r2SCAN meta-GGA predicts that the (11-20) surface of Zn4S3Te in P3m1 (9.8 Å film) has a valence band maximum below the vacuum level of 5.5 eV.

r2SCAN meta-GGA gives a S-for-P substitution (SP) (site 2 of 5) in a sheet of Ge5SiAsP5 (10% S) (remark: doubtful) a work function φ of 4.0 eV.

DFT (PBEsol) predicts that the (001) surface of W2MoSi6 in C222 (6.6 Å film) has an average nearest-neighbor distance of 2.521 angstrom, a distance between the top and bottom atomic planes of the slab of 4.511 angstrom and a shortest interatomic distance d_min of 2.439 angstrom.

CHGNet 0.3.0+D3(BJ) (machine-learned potential) predicts that an isolated sheet of WSeTe in #186 (1 layer) has a cleaving energy of 0.6 J/m^2.